DFT results

Y₃HfGa₁₂ (P4/mmm) | DFT-r2SCAN | Y 4d orbital occupancy per atom: 2.5 | centre of gravity of the occupied Y 4d states with respect to the Fermi energy: -2.73 eV | Hf 5d orbital occupancy per atom: 3.2 | centre of gravity of the occupied Hf 5d states with respect to the Fermi energy: -2.86 eV | Ga 4s orbital occupancy per atom: 1.1 | centre of gravity of the occupied Ga 4s states with respect to the Fermi energy: -6.21 eV
LiLaO₂ (P2₁/c) | DFT-r2SCAN | La 5d orbital occupancy per atom: 1.2 | mean energy of the filled lanthanum 5d states measured from the valence band edge: -1.96 eV | La 4f orbital occupancy per atom: 0.2 | mean energy of the filled lanthanum 4f states measured from the valence band edge: -1.08 eV | O 2p orbital occupancy per atom: 4.9 | mean energy of the filled oxygen 2p states measured from the valence band edge: -1.38 eV
Sc5Se4S (Immm) | DFT-r2SCAN | Sc 3d orbital occupancy per atom: 2.0 | centre of gravity of the occupied Sc 3d states with respect to the Fermi energy: -3.33 eV | Se 4p orbital occupancy per atom: 4.8 | centre of gravity of the occupied Se 4p states with respect to the Fermi energy: -5.31 eV | S 3p orbital occupancy per atom: 4.8 | centre of gravity of the occupied S 3p states with respect to the Fermi energy: -5.73 eV
La₂RhAl₇ (P4̄m2) | DFT-r2SCAN | Al 3p orbital occupancy per atom: 2.1 | centre of gravity of the occupied Al 3p states with respect to the Fermi energy: -3.13 eV
Cd₃ZnTe₄ (P4̄3m) | r2SCAN+rVV10 | Te 5p orbital occupancy per atom: 5.1 | mean energy of the filled tellurium 5p states measured from the valence band edge: -2.09 eV
Nd2NCl3 (Pbcn) | DFT-r2SCAN | Nd 5d orbital occupancy per atom: 1.5 | mean energy of the filled neodymium 5d states measured from the valence band edge: -2.08 eV | N 2p orbital occupancy per atom: 4.0 | mean energy of the filled nitrogen 2p states measured from the valence band edge: -0.52 eV | Cl 3p orbital occupancy per atom: 5.5 | mean energy of the filled chlorine 3p states measured from the valence band edge: -2.79 eV
Rb3TlF6 (I4/mmm) | DFT-r2SCAN | F 2p orbital occupancy per atom: 5.7 | mean energy of the filled fluorine 2p states measured from the valence band edge: -1.68 eV
C₁₆H₁₆S₂ (P2₁/c) | r2SCAN+rVV10 | C 2p orbital occupancy per atom: 3.1 | H 1s orbital occupancy per atom: 0.7 | mean energy of the filled hydrogen 1s states measured from the valence band edge: -6.30 eV | S 3p orbital occupancy per atom: 4.1 | mean energy of the filled sulfur 3p states measured from the valence band edge: -3.51 eV
Ca6Pb2NCl (Fm-3m) | r2SCAN+rVV10 | Cl 3p orbital occupancy per atom: 5.7 | mean energy of the filled chlorine 3p states measured from the valence band edge: -7.79 eV
KHgIBr2 (P21/m) | r2SCAN+rVV10 | K 3p orbital occupancy per atom: 6.0 | mean energy of the filled potassium 3p states measured from the valence band edge: -12.58 eV | Hg 5d orbital occupancy per atom: 10 | mean energy of the filled mercury 5d states measured from the valence band edge: -5.69 eV | I 5p orbital occupancy per atom: 5.5 | mean energy of the filled iodine 5p states measured from the valence band edge: -1.14 eV
In2Sn (R-3m) | DFT-r2SCAN | In 5s orbital occupancy per atom: 1.3 | centre of gravity of the occupied In 5s states with respect to the Fermi energy: -4.81 eV | In 5p orbital occupancy per atom: 1.7 | centre of gravity of the occupied In 5p states with respect to the Fermi energy: -3.49 eV | Sn 5s orbital occupancy per atom: 1.4 | centre of gravity of the occupied Sn 5s states with respect to the Fermi energy: -6.75 eV
La2IrSi (P21/m) | DFT-r2SCAN | Si 3p orbital occupancy per atom: 2.9 | centre of gravity of the occupied Si 3p states with respect to the Fermi energy: -2.63 eV